compound, case, theory, remark, relative energy (wurtzite phase = 0) [meV per formula unit]
rock salt AlN with Mg on 12.5% of the cation sites and Si on 12.5% of the cation sites, "stress-free, one quasi-random Al36Mg6Si6N48 cell", HSE06 on r2SCAN+rVV10 geometries, the same calculation in r2SCAN+rVV10 missed its lab check, 296.3